First-principles data

With r2SCAN+rVV10, we obtain for CsAg2OsBr8 [P-1] a net magnetization of 0.0 μ_B/atom.
Calculations on BrCl5Rb2Ru [I4mm, tetragonal] with r2SCAN+rVV10 yield a calculated minimum vertical gap between the valence and conduction bands of 0.40 eV.